Calculated properties

* an isolated pair of neutral Rb and Zr atoms, lowest electronic state found, head-on collision, by centre-of-mass energy: scalar-relativistic Hartree-Fock (remark: not checked against measurements) distance of closest approach at 1000 eV 0.640 Å, distance of closest approach at 3000 eV 0.4592 Å
* pair of neutral Mn and Cu atoms in vacuum, lowest electronic state found, head-on collision, vs. center-of-mass energy: scalar-relativistic Hartree-Fock (remark: not checked against measurements) distance of closest approach at 1 eV 2.092 Å, distance of closest approach at 3 eV 1.839 Å, distance of closest approach at 10 eV 1.523 Å, distance of closest approach at 30 eV 1.248 Å, distance of closest approach at 100 eV 0.957 Å, distance of closest approach at 300 eV 0.725 Å